First-principles data

CaZnIn (P-62m)
functional: r2SCAN meta-GGA
mean atomic volume: 23.9 Å^3/atom

2H delafossite copper aluminum dioxide(10$\bar{1}$0) surface, 9.9 Å thin film
functional: rigid-ion Morse (force field)
surface energy: 1.16 J/m²

TiSnS$_{3}$Se (Cm), nanosheet, 1 monolayer
functional: HSE06+D3(BJ)
remark: doubtful
EA: 6.19 eV

2H epsilon-gallium monoselenide
functional: r2SCAN+D3(BJ)
a-axis lattice constant: 3.757 Å
c-axis length: 16.07 Å
experiment: a = 3.75, c = 15.9 Å (ε)

Cs3ClBr2 (P-3m1), (10-10) surface, 4.3 Å film
functional: HSE06 hybrid DFT
calculated direct band gap: 4.354 eV

CaBiO$_{2}$I(100) surface (I4mm), 8.0 Å thin film
functional: HSE06 hybrid DFT
calculated band gap: 3.13 eV

NdY3S6 (P21/m), (100) surface, 10.3 Å film
functional: MS0
largest single-site spin moment (m$_{max}$): 2.593 μB

Ti5Cu3 (P4/mmm), neutral Cu vacancy (site 1 of 2), 32-atom cell, Cu-rich
functional: r2SCAN meta-GGA
ΔE$_{f}$: 1.52 eV

Ba$_{4}$SrAu (P2$_{1}$/m)
functional: HSE06 hybrid DFT
remark: doubtful: it includes the strain energy of another functional's geometry
ΔE$_{f}$: -0.20 eV atom⁻¹

Rb$_{3}$LaCl$_{6}$ (C2/m)
functional: TM
average electron effective mass: 0.53 mₑ

Mg$_{6}$YAg$_{4}$ (P$\bar{6}$m2), neutral vacant magnesium site (4-fold site), 33 atoms/cell
functional: DFT (PBEsol)
density of states within about 0.4 eV of the Fermi energy: 0.440 states/eV per atom

Sn$_{5}$Ge$_{4}$Si (Cm), neutral vacant tin site (site 5 of 5), 30-atom simulation cell, with respect to the elemental phases
functional: OFR2
remark: doubtful: it includes the strain energy of another functional's geometry
ΔE$_{f}$: 2.71 eV

RuAgO$_{4}$ (I4$_{1}$/a)
functional: r2SCAN meta-GGA
mean atomic volume: 12.8 Å^3/atom

CaIr$_{2}$Sn$_{2}$ (P4/nmm)
functional: HISS+SOC
density of states within about 0.2 eV of the Fermi energy: 0.342 states/eV per atom

CsRbPdH$_{4}$ (P$\bar{4}$n2)
functional: r2SCAN meta-GGA
mean atomic volume: 22.9 Å^3/atom

SrCa$_{2}$Mg$_{3}$O$_{6}$ (C2/m)
functional: vdW-DF-cx
average electron effective mass: 0.35 mₑ